Simulation summary

SevenNet-l3i5 (machine-learned potential) gives a neutral fluorine vacancy (VF) (3-fold site) in BaLaF5 (C2/c) (28-atom cell, from the pure elements) a formation enthalpy of 5.41 eV.
HSE06 hybrid DFT gives the (100) face of LaPtRhGe2 (P4/nmm) (8.5 Å film) a density of states N(E) averaged over approximately E_F ± 0.2 eV of 0.494 states/eV per atom.
DFT (PBEsol) predicts that SrAu3 (R-3m) has a wavenumber of the lowest-lying optical phonon at the Brillouin zone centre (negative if imaginary) of 37.74 cm⁻¹.
r2SCAN meta-GGA predicts that Mn substituting for Cu (site 3 of 6) in Pt2NiCu5 (P-4m2) (10% Mn) has a unit cell dimension a of 3.698 Å, a cell length c of 14.72 Å, an average distance from the dopant site to its 12 nearest neighbors of 2.642 Å and a ΔV/V (per-atom volumes) of 1.741 %.
MACE-MPA-0 (machine-learned potential) predicts that lanthanum lutetium oxide (R-3) has a bulk modulus B_0 of 122 GPa.
N12 gives a neutral nickel vacancy (VNi) in Zr4CoNi (I422) (24-atom cell) a density of states N(E) averaged over approximately E_F ± 0.4 eV of 1.317 states/eV per atom.
HSE06 hybrid DFT predicts that the (101) face of RuPt5 (P4/mmm) (8.0 Å film) has a calculated energy gap of 0.00 eV.
DFT (PBEsol) gives Zr substituting for Hf (site 2 of 4) in Hf4S3Se4Te (P3m1) (1 in 12) (remark: doubtful: it includes the strain energy of another functional's geometry) a ΔE_sub of 0.01 eV.